With transition-state theory on HSE06-D3(BJ)//r²SCAN+rVV10 with a ωB97M-V cluster correction, we obtain for the reaction GeCl4(g) → GeCl3* + Cl* (dissociative adsorption) at the two atoms of one dimer (bare Si and bare Si) on Si(001)-(2×1):H surface, apart from the reacting sites (2.36 nm² cell) (remark: r2SCAN+rVV10 missed its lab check on barriers) a log10 of the reaction rate per free site in s⁻¹ from the gas at 1 Torr and 400 °C of 2.9, a log10 of the reaction rate per free site in s⁻¹ from the gas at 1 Torr and 600 °C of 2.7, a log10 of the reaction rate per free site in s⁻¹ from the gas at 1 Torr and 800 °C of 2.6, a log10 of the reaction rate per free site in s⁻¹ from the gas at 1 Torr and 1000 °C of 2.5, a log10 of the surface reaction rate constant in s⁻¹, starting from the adsorbed state, at 400 °C of 10.2 and a log10 of the surface reaction rate constant in s⁻¹, starting from the adsorbed state, at 600 °C of 10.6.